Computed values

Formula; Space group; System; measured; Theory; Remark; Result
tetragonal ZnBe3Se4; I-42m, no. 121; -; -; r2SCAN+rVV10; -; "crystal density 4.63 g/cc; formation energy ΔE_cp relative to the most competing phases 14 meV/atom; atomization energy per atom 3.92 eV per atom"
monoclinic Rb3Ge2Br7(100) surface; P21/c, no. 14; -; -; r2SCAN+rVV10; -; surface energy σ 0.17 J m-2
orthorhombic Y3Ge5; Fdd2, no. 43; -; -; r²SCAN; -; "crystal density 6.08 g/cc; formation energy ΔE_cp relative to the most competing phases 0 meV/atom; atomization energy per atom 4.74 eV per atom; density of states at the Fermi energy 0.35 per eV per atom"
trigonal selenium monosulfide (SeS); P3121, no. 152; -; -; r²SCAN; -; "rigidity modulus 6.7 GPa; elastic modulus (E) 16.9 GPa"
tetragonal Cu2BeTiSe4; P-42m, no. 111; -; -; r²SCAN; -; ε_∞ (r2SCAN) 6.52
cubic HfTi3N4; Pm-3m, no. 221; -; -; Eliashberg theory (on r2SCAN's linear response, with PBEsol's spin-orbit correction); -; "ξ_0 (clean limit) 37 nm; electron–phonon coupling constant times mean square phonon energy (r2SCAN, including any spin–orbit correction) 1137 meV²; r2SCAN logarithmically averaged phonon energy ħω_log, with the spin-orbit coupling correction if any 27.5 meV"
cubic ScOs2Ga(331) surface; Fm-3m, no. 225; -; -; r²SCAN; -; surface energy σ 1.46 J m-2
trigonal ScAlF6; P312, no. 149; -; -; DD-r2SCANH; -; theoretical electronic band gap 13.19 eV
tetragonal KAgAl2Te4; I41/acd, no. 142; -; -; r²SCAN; -; formation enthalpy -0.64 eV per atom
tetragonal HgZnBe2Te4; I-4, no. 82; -; -; HSE06 with spin-orbit coupling where it matters, averaged at 300 K, over all directions; -; average effective mass of holes with the HSE06 hybrid functional 0.44 m₀
tetragonal CdZnTe2(110) surface; I-42d, no. 122; -; -; r2SCAN+rVV10; -; VBM depth below vacuum 5.48 eV
tetragonal Li4Cu2TaVS8; P-4m2, no. 115; temperature: 300; -; r²SCAN; -; lattice thermal conductivity κ_L in the c direction at 300 K from the phonon BTE with the r2SCAN functional 7.87 W/(m K)
LTT La2NiO4; -; -; La2NiO4 (Fmmm): density = 7.02 g/cm³ (powder, 298 K, from literature cell parameters, X-ray density); r2SCAN+U; -; "crystal density 6.95 g/cc; formation energy ΔE_cp relative to the most competing phases 10 meV/atom"
Pb2HfTiO6; R3m; -; -; HSE; with spin-orbit coupling; formation energy ΔE_cp relative to the most competing phases 50 meV/atom
columbite-type nickel metavanadate; Pbcn, no. 60; double counting: following, bands: r2scan, kelvin: 600, wavelength: 633; -; r2SCAN+DMFT at 600 K with no U on the anions, paramagnetic, at long wavelengths; -; DMFT refractive index n in the long-wavelength limit 2.66
Nb4SiC3 MAX phase; -; -; -; r²SCAN; -; "rigidity modulus 136 GPa; elastic modulus (E) 345 GPa"
monoclinic Li3Ti4Pd2Pt2In3Sn; Cm, no. 8; start: r²SCAN; -; GW (G₀W₀@r2SCAN); -; theoretical electronic band gap 0.82 eV
orthorhombic barium digermanate (BaGe2O5); Cmce, no. 64; -; -; HSE; -; average volume per atom 12.3 Å³ per atom
Re2C; P63/mmc; (0001) surface; -; r2SCAN+rVV10; -; surface energy σ 3.65 J m-2
orthorhombic boron oxide (B2O3); Pbcn, no. 60; temperature: 300, bands: hse06, carriers: electrons, doping: 19; -; perturbation theory (r2SCAN); -; optical dielectric constant (AMSET input) 2.9
monoclinic Al2SnO5; P2/m, no. 10; temperature: 1000, phases: crystal; -; r²SCAN; -; DFT-MD volume of the crystalline solid at 1000 K 13.21 Å³ per atom
Tb2Au2Sn; P4/mbm; -; -; r²SCAN; -; bulk modulus 92 GPa
monoclinic BaTeF6; P21/c, no. 14; -; -; r2SCAN+rVV10; -; "crystal density 5.14 g/cc; formation energy ΔE_cp relative to the most competing phases -5 meV/atom; atomization energy per atom 4.33 eV per atom"
CsAu3In6; R-3m; -; -; r²SCAN; -; magnetization M 0.00 Bohr magnetons per atom
Ba4MnNb3O12; Im-3m; -; -; r²SCAN; -; bulk modulus 155 GPa
cubic Na3BiSe3; I-43m, no. 217; -; -; DD-r2SCANH with spin-orbit coupling; -; DD-r²SCANH E_g(min. direct) − E_g(fundamental) 0.00 eV
Ni2In-type Cs2Pt; P63/mmc; -; -; optB86b-vdW; -; average volume per atom 44.4 Å³ per atom
tetragonal CsRb2BaBi4O12; P4/mmm, no. 123; -; -; r2SCAN+rVV10; -; formation enthalpy -1.50 eV per atom
TlCu4TeSe2; P4/mmm; (102) surface; -; r²SCAN; -; surface energy σ 0.26 J m-2
Mg2HgAs2; Ibca; -; -; r2SCAN+rVV10; -; theoretical electronic band gap 0.35 eV
rhombohedral BaSb2B2O7; R32, no. 155; -; -; DD-r2SCANH with spin-orbit coupling; -; DD-r²SCANH E_g(min. direct) − E_g(fundamental) 0.44 eV
Ba3WO6; I41/a; -; -; r2SCAN+U; -; average volume per atom 16.3 Å³ per atom